First-principles data

## Hf3S4Se2, atomically thin sheet, +1.5% biaxial strain in its plane
PBEsol results
EA: 4.99 eV

## V6CoNi in #200, +1% uniaxial strain along [001]
PBEsol results
density: 7.182 g/cm3
avg. NN distance rNN: 2.362 Å
shortest bond length from Ni to its first coordination sphere: 2.569 Å
distance from Ni to its farthest first-shell neighbor: 2.592 Å
mean ε_trans: -0.229 %

## HfSi4CGe4 in #160
PET-MAD-S 1.6 (machine-learned potential) results
lowest zone-centre optic mode frequency (negative when imaginary): -39.44 cm⁻¹

## MnPdPt2 in #99, on the lattice of MnPdCo2
r2SCAN results
average DOS within approximately ±0.2 eV of the Fermi level: 0.705 states/eV per atom
spin polarization P close to the Fermi level: 4.06 %
maximum site-projected spin moment: 3.833 μB